DFT results

Formula & Symmetry & Case & Theory & Remark & Result \\
\hline
rhombohedral PrRbO$_2$ & No. 166 & - & r²SCAN & - & bulk modulus 75 GPa \\
monoclinic MoGaO$_4$ & No. 12 & - & r2SCAN+U+rVV10 & - & formation energy -2.04 eV per atom \\
orthorhombic Sn$_2$NiPr$_3$ & No. 62 & - & r²SCAN & 4f moments left out; the magnetic order is undecided & largest atomic moment 0.11 μB; magnetisation 0.07 T; size of the spin polarisation at Fermi level 44 % \\
Zr2MnFe3 & P63/mmc & neutral Mn vacancy, Mn-rich & r²SCAN & - & formation energy 2.54 eV \\
trigonal Sn$_2$Hf$_4$CN & No. 164 & - & PBEsol & - & density 12.21 g/cm³; energy above competing phases 14 meV/atom; states at Fermi level 0.35 per eV per atom \\
thoreaulite (Ta$_2$SnO$_6$) & - & - & DD-r2SCANH with spin-orbit coupling & - & calculated band gap 3.47 eV \\
MgAl5O7N & R3m & (02-21) surface & r²SCAN & - & surface energy 2.07 J/m² \\
trigonal Au$_2$PdTe$_6$ & No. 162 & - & optB86b-vdW & - & density 9.10 g/cm³; energy above competing phases 0 meV/atom; states at Fermi level 0.54 per eV per atom \\